DFT results

At the r2SCAN meta-GGA level, NaLi₂SbBr₆ in R-3 (at the lattice parameters of NaLi₂AsBr₆) (remark: without LO-TO splitting) shows a top zone-centre optical mode of 283 cm-1.

According to DFT (PBEsol), BaZrIr in P4/nmm has a calculated band gap of 0.0 eV.

At the DFT (PBEsol) level, SbAsP6 in R3 (remark: doubtful) shows a static k value of 30.

At the SCAN level, Sr₃CaO₄ in Pm-3m (remark: doubtful: it includes the strain energy of another functional's geometry) shows a formation energy per atom of -3.1 eV per atom.